Simulation summary

formula  symmetry  system  theory  remark  ΔE_sub [eV]
altaite (lead(II) telluride)  -  Se-on-Te substitution, site fraction 1/16  PBE  doubtful  -0.18
NiCuAl  I4mm  Ga-on-Al substitution, site fraction 1/9  PET-OMat-S (machine-learned potential)  -  0.48
ordered Ge₀.₅Si₂.₅N₄  Pm  S-on-N substitution (site 3 of 8), site fraction 1/16  PBEsol  -  4.71
Au2P3  C2/m  Ag substituting for Au (2-fold site), 1 in 12  WC  doubtful: it includes the strain energy of another functional's geometry  0.27
Al₃NPAs  Imm2  Ge-on-Al substitution (site 1 of 3), site fraction 1/15  PET-OMat-S (machine-learned potential)  -  1.11
rock salt aluminium arsenide  Fm3̄m  Se-on-As substitution, site fraction 1/27  LAK  doubtful: it includes the strain energy of another functional's geometry  -0.94
zinc blende aluminium phosphide  F4̄3m  S-on-P substitution, site fraction 1/16  SevenNet-l3i5 (machine-learned potential)  -  -0.59
PbNbO₃  Pm3̄m  Al-on-Pb substitution, site fraction 1/8  r2SCAN  doubtful  0.50
P (elemental phosphorus)  -  O substitutional in a sheet, in-plane biaxial strain ε = +0.8%, substitution fraction 1/32  MACE-MPA-0 (machine-learned potential)  -  -1.03
SnGe3  R3m  In substituting for Ge (next to 1 Ge and 3 Sn), 1 in 21  PET-MAD-S 1.6 (machine-learned potential)  -  0.56
ScTaCO  P6̄m2  B-on-C substitution, site fraction 1/8  SevenNet-0 (machine-learned potential)  -  0.92
TaNb₂N₃  Cm  S-on-N substitution (next to 3 Nb and 3 Ta), site fraction 1/18  vdW-DF-C09  doubtful: it includes the strain energy of another functional's geometry  2.58
ordered Al₀.₅In₀.₅GaS₃  R3  Zn-on-Ga substitution (site 1 of 2), site fraction 1/6  PBEsol  -  1.08
GeSi2  P-3m1  Ga substituting for Si (next to 1 Ge and 3 Si), under -1.2% of biaxial strain in the (0001) plane ({111} on the underlying cubic axes), 1 in 36  PBE  -  0.21
tetragonal lanthanum carbide  -  B-on-C substitution, site fraction 1/16  SevenNet-0 (machine-learned potential)  -  0.54
MnS (manganese monosulfide)  R3̄m  Sb-on-Mn substitution, site fraction 1/14  PET-OMat-S (machine-learned potential)  -  2.00
CdAl₂Te₄  I4₁/amd  Ag-on-Cd substitution, site fraction 1/4  PBE  -  0.91
PtHg₂GaPb₂  R3̄m  Al-on-Ga substitution, site fraction 1/4  r2SCAN  doubtful: it includes the strain energy of another functional's geometry  0.09
YOI (yttrium oxide iodide)  -  N-on-O substitution in a sheet, site fraction 1/8  SevenNet-0 (machine-learned potential)  -  4.18
Ga₂Al₂N₃As  P3m1  Mg-on-Al substitution (next to 4 N), site fraction 1/8  SevenNet-l3i5 (machine-learned potential)  doubtful: it relaxed to a cell whose proportions differ from the given one's by over 8%  0.26
half-Heusler TiNiSn  F-43m  La substituting for Ti, 1 in 8  PBEsol  -  1.18
chalcopyrite CuGaSe2  I-42d  Hg substituting for Cu, 1 in 8  PBEsol  -  1.30
TiNbCuAl5  P4/mmm  Zr substituting for Nb, 1 in 4  PBEsol  -  -0.13
ordered Si₀.₈₇₅Ge₀.₁₂₅  P4̄3m  P-on-Ge substitution, site fraction 1/4  r2SCAN  -  0.25